DFT results

## fcc columbium
PBEsol results
remark: doubtful: the cell is unstable against strain in DFT
elastic stiffness c11: -24.48 GPa
elastic stiffness c12: 276.6 GPa
elastic stiffness c44: -70.53 GPa

## bcc titanium
PET-OMAD-S (machine-learned potential) results
remark: doubtful: the cell is unstable against strain in DFT
elastic stiffness c11: 59.34 GPa
elastic stiffness c12: 110.3 GPa
elastic stiffness c44: 15.59 GPa

## Rb2CdF2Cl2 (P4/mmm)
PET-MAD-S 1.6+D3(BJ) (machine-learned potential) results
elastic stiffness c11: 60.13 GPa
elastic stiffness c12: 23.11 GPa
elastic stiffness c13: 2.90 GPa
elastic stiffness c33: 25.73 GPa
elastic stiffness c44: -0.88 GPa

## Rb5AuSe3 (P-62m, #189)
PET-MAD-S 1.6 (machine-learned potential) results
elastic stiffness c11: 25.56 GPa
elastic stiffness c12: 19.50 GPa
elastic stiffness c13: -0.12 GPa
elastic stiffness c33: 18.88 GPa
elastic stiffness c44: 0.26 GPa